Formula; System; Functional; Remark; Result
amorphous HfO2 with 6.7×10¹⁴ OH/cm²; "HfCl4 adsorbed on a full inhibitor layer of butylamine (bound by BuNH2 + OH* → C4H10N* + H2O; 4.2 per nm²), 1.19 nm² cell"; transition-state theory on rev-vdW-DF2//r2SCAN+rVV10; "not checked against measurements; it binds more strongly between the inhibitors; one patch of a glass that a learned potential made; rates may be too high at low temperature; with estimated vibrations"; log10(k_des/s⁻¹) for molecular desorption at 150 °C 12.7
TiN(111) with a full monolayer of O at the next-layer N lattice sites and 1/3 ML H bonded to O; "HfCl4 adsorbed on a full inhibitor layer of 3-hexyne (bound by hexyne + H* → C6H11*; 3.1 per nm²), 1.62 nm² cell"; transition-state theory on optB88-vdW//r2SCAN+rVV10; "not checked against measurements; with estimated vibrations"; "log10(k_des/s⁻¹) for molecular desorption at 150 °C 11.1; log10(k_des/s⁻¹) for molecular desorption at 250 °C 12.2; log10(k_des/s⁻¹) for molecular desorption at 350 °C 12.8"
methylated amorphous SiO2 with 2.8 Si-CH3/nm² and 1.4 OH/nm² (model of SiOCH); "dimethylamine adsorbed on a full inhibitor layer of (dimethylamino)trimethylsilane (bound by SiMe3(NMe2) + H* → SiC3H9* + C2H7N; 0.7 per nm²), 1.45 nm² cell"; transition-state theory on rev-vdW-DF2//r2SCAN+rVV10; "r2SCAN+rVV10 missed its lab check on layers' densities and losses; one patch of a glass that a learned potential made; the slab may have a lower form"; log10(k_des/s⁻¹) for molecular desorption at 150 °C 12.9